DFT results

compound  case  functional  remark  result
germanium-I  N on a lattice site, μ_tot(q = 0) = 1 μB, μ_tot(q = -1) = 0 μB, q = 0 in a metastable atomic configuration  r2SCAN  such barriers missed their lab check, and real ones can be far lower  ΔEb for hole capture, q = -1 (classical, from potential energy curves along the configuration coordinate) 0.01 eV
cubic diamond (carbon)  Ni on a lattice site, spin magnetic moments of 0 and 1 μB in charge states +2 and +1, respectively  r2SCAN  -  configuration coordinate displacement ΔQ for the +2/+1 transition 0.92 amu^½ Å; largest atom displacement on changing charge state, +2/+1 0.10 Å
AlCl3 on 1 ML CH3-capped Si(111) (one CH3 atop each top Si)  coverage 0.87 × 10¹⁴ cm⁻², molecular state  rev-vdW-DF2//r²SCAN+rVV10  not checked against measurements; counts from the monomer, though the vapour can be largely dimers  ΔE_ads (negative means binding) -0.49 eV
β-Si3N4(0001) functionalized with NH2 at 6.0/nm² and NH at 6.0/nm²  band of the symmetric N-H stretch of weakly hydrogen-bonded NH2 bonded to Si (9 modes per cell), slab model with a cell area of 1.5 nm²  r²SCAN+rVV10  not checked against measurements  IR band intensity per simulation cell (electric field along the surface normal) 0.2 km/mol